monoclinic Ni(OH)3 in C2 / r2SCAN+U+rVV10 / largest atomic moment 1.70 μB / magnetisation 0.00 T / lead of parallel spins over the best other order -1 meV per magnetic atom
HgV2O6 in I4/mmm / r2SCAN+U / density 2.33 g/cm³ / energy above competing phases 92 meV/atom